Calculated properties

Q: What does r²SCAN molecular dynamics give for a PKA on the N sublattice of hexagonal gallium(III) nitride (GaN) [No. 186] (WZ, PKA coordinated by 4 Ga, 192 atoms, 0 K, recoil ≈3° off a bond axis and toward that neighbor, 3° to a PKA→bonded neighbor vector, 71° to c, impact parameter b = 0.1 Å for Ga 1.9 Å downrange, single run, E_PKA = 29.7 eV)?
A: The time to peak potential energy is 5.8 fs, the PKA displacement magnitude Δr at maximum E_pot is 0.88 Å, the minimum Ga–Ga distance reached in the cell is 2.14 Å, the d_min(Ga–N) reached in the cell is 1.12 Å and the minimum N–N distance reached in the cell is 1.35 Å.

Q: What does r²SCAN molecular dynamics give for a PKA on the Se sublattice of tungsten(IV) selenide (WSe2) (2H phase, W coordination 3, 150 atoms, 0 K, r2SCAN+rVV10 a and c, recoil ~3° from the direction of one bond, toward the neighbour, 3° from the nearest bond, polar angle 46° from c, impact parameter 0.1 Å relative to the W atom 2.5 Å ahead, one trajectory, recoil energy 35.7 eV)?
A: The time to peak potential energy is 130.8 fs, the PKA displacement magnitude Δr at maximum E_pot is 2.36 Å, the minimum Se–Se distance reached in the cell is 1.98 Å, the d_min(Se–W) reached in the cell is 1.53 Å and the minimum W–W distance reached in the cell is 2.23 Å.